{"compound": "PtCu2Al3", "space_group": "P-3m1, no. 164", "method": "DFT-PBEsol", "formation energy per atom [eV per atom]": -0.50}
{"compound": "BaAg2SnSe4", "space_group": "I-42m, no. 121", "method": "DFT-PBEsol", "formation energy per atom [eV per atom]": -0.69}
{"compound": "Li2SnSTe2", "space_group": "P3m1, no. 156", "method": "DFT (LDA)", "remark": "doubtful: it includes the strain energy of another functional's geometry", "formation energy per atom [eV per atom]": -0.62}
{"compound": "Ta2WMo6", "space_group": "C2/m, no. 12", "method": "DFT-PBEsol", "formation energy per atom [eV per atom]": -0.10}
{"compound": "Mn6ZnGe", "space_group": "P-6m2, no. 187", "method": "hybrid DFT (HSE06)", "remark": "doubtful: it includes the strain energy of another functional's geometry", "formation energy per atom [eV per atom]": 0.74}
{"compound": "LiAgAl2Se4", "space_group": "I-4, no. 82", "method": "DFT (LDA)", "remark": "doubtful: it includes the strain energy of another functional's geometry", "formation energy per atom [eV per atom]": -0.82}
{"compound": "Cu2PbSnSeTe3", "space_group": "Ama2, no. 40", "method": "PET-OMat-S (machine-learned potential)", "formation energy per atom [eV per atom]": -0.17}
{"compound": "Lu3S4", "space_group": "I-43d, no. 220", "method": "DFT (r2SCAN)", "remark": "doubtful: it includes the strain energy of another functional's geometry", "formation energy per atom [eV per atom]": -2.11}